DFT results

HfTa in Pm-3m, -2.25% biaxial strain in the (001) plane by DFT (PBEsol) (remark: doubtful) => energy relative to the unstrained cell 2.156 meV/atom
Cs2Hg2Br2I3Cl in Pm, +0.8% uniaxial strain along [001] by SevenNet-0 (machine-learned potential) (remark: doubtful: it relaxed to a cell whose proportions differ from the given one's by over 8%) => energy relative to the unstrained cell 0.014 meV/atom, uniaxial stress, positive in tension 0.014 GPa
SrLu2HfO6 in R-3, +2% biaxial strain in the (0001) plane by DFT (PBEsol) => energy relative to the unstrained cell 10.59 meV/atom, mean in-plane stress, positive in tension 5.903 GPa
CrCo2PdN in P4/mmm, +1.6% uniaxial strain along [001] by DFT (PBEsol) (remark: doubtful: two programs disagree under PBEsol) => energy relative to the unstrained cell 3.309 meV/atom, uniaxial stress, positive in tension 5.955 GPa
TiVN2 in R-3m, -0.75% biaxial strain in the (0001) plane by GFN1-xTB (tight binding) => energy relative to the unstrained cell 0.948 meV/atom, mean in-plane stress, positive in tension -3.268 GPa
CrSn2 in P6222, +1.5% biaxial strain in the (0001) plane by DFT (r2SCAN) (remark: doubtful) => energy relative to the unstrained cell 3.504 meV/atom, mean in-plane stress, positive in tension 1.568 GPa
orthorhombic-I HfO2 in Pbca, +2% uniaxial strain along [100], other dimensions held by DFT (r2SCAN) (remark: doubtful) => energy relative to the unstrained cell 5.340 meV/atom
tetragonal SiS2 in I-42d, +2.4% shear strain between [110] and [001] by PBEsol+D3(BJ) => energy relative to the unstrained cell 1.590 meV/atom, shear stress 1.045 GPa
Rb2TeO2F4 in I4/m, -2.25% uniaxial strain along [100] by SCAN => energy relative to the unstrained cell 0.766 meV/atom, uniaxial stress, positive in tension -0.444 GPa
La2MnZnAs2S2 in P-4m2, +1% biaxial strain in the (100) plane, other dimensions held by MACE-MPA-0 (machine-learned potential) => energy relative to the unstrained cell 1.578 meV/atom, mean in-plane stress, positive in tension 1.069 GPa
PtS in P42/m, +2.25% shear strain between [100] and [001] by DFT (PBEsol) => energy relative to the unstrained cell 1.163 meV/atom, shear stress 0.986 GPa
MgZn6Se5Te2 in R3m, +0.8% biaxial strain in the (0001) plane by DFT (PBEsol) => energy relative to the unstrained cell 0.932 meV/atom, mean in-plane stress, positive in tension 0.862 GPa
Ag7Zr6F31 in R-3, -0.5% uniaxial strain along [11-20] by PET-OMat-S (machine-learned potential) => energy relative to the unstrained cell 0.077 meV/atom, uniaxial stress, positive in tension -0.371 GPa
wurtzite-stannite Cu2CdGeS4 in Pmn21, -0.5% biaxial strain in the (010) plane by PET-MAD-S 1.6 (machine-learned potential) => energy relative to the unstrained cell 0.338 meV/atom, mean in-plane stress, positive in tension -0.560 GPa
ScAg5 in C2/m, +2% biaxial strain in the (010) plane by PET-MAD-S 1.6 (machine-learned potential) => energy relative to the unstrained cell 2.189 meV/atom, mean in-plane stress, positive in tension 0.876 GPa
NiPtAg4Cu10 in Pm, +3% uniaxial strain along [001] by EAM (force field) => energy relative to the unstrained cell 5.560 meV/atom, uniaxial stress, positive in tension 4.334 GPa